DFT results

Calculations on Bi₂FeTiO₆ (P1) with r2SCAN+U yield a m_h* (18° from a*) of 5.7 m0 and a hole effective mass m_h* at 18° to the [011̄] axis of 11 m0.
Calculations on Ca₂PtO₄ (Cmmm) with r²SCAN yield a slope of E_g versus pressure of 7.5 meV/GPa, a calculated derivative of the band gap with respect to ln V of -0.78 eV, a calculated dE_g^dir/d ln V of -1.54 eV and an inverse volume compressibility of 105 GPa.
With r2SCAN+rVV10, we obtain for TaRuTe₄ (Pmn2₁) a modulus of rigidity of 17.8 GPa, a modulus of elasticity in tension of 46.9 GPa, a Poisson's ratio of 0.31, a D_calc of 8.45 g/cc, an inverse volume compressibility of 35.5 GPa and a universal elastic anisotropy (A_U) of 3.1.
With r2SCAN+rVV10, we obtain for Sb₃O₂F₅ (P2/c) a per-atom electron population of the occupied F(2p) states of 5.6 and a VBM-referenced center of mass of the occupied F 2p partial DOS of -3.76 eV.
With r2SCAN+U, we obtain for KTlWF₆ (P3̄1c) a N_v at 300 K of 2.2e+20 per cm³, a ΔE to next VB (same spin) of 0.03 eV and an absolute energy difference between the majority- and minority-spin VBMs of 2.40 eV.
Calculations on TiNb₂V₂B₆ (Cmmm) with r²SCAN yield a per-atom electron population of the occupied Ti(3d) states of 2.9, an occupied Ti 3d band center relative to the Fermi level of -3.16 eV, a per-atom electron population of the occupied Nb(4d) states of 4.1, an occupied Nb 4d band center relative to the Fermi level of -3.25 eV, a per-atom electron population of the occupied V(3d) states of 3.8 and an occupied V 3d band center relative to the Fermi level of -2.36 eV.
Calculations on Sc₃FeGa₃Sn₂ (P6̄2m) with r²SCAN yield a Fermi-level density of states g(E_F) in the presence of SOC of 0.15 per eV per atom.
With r²SCAN, we obtain for Mg₈Au (I4/mmm) an elastic modulus c11 of 65.1 GPa, an elastic modulus c12 of 30.0 GPa, an elastic modulus c13 of 46.9 GPa, an elastic modulus c33 of 49.2 GPa, an elastic modulus c44 of 39.5 GPa and an elastic modulus c66 of 29.5 GPa.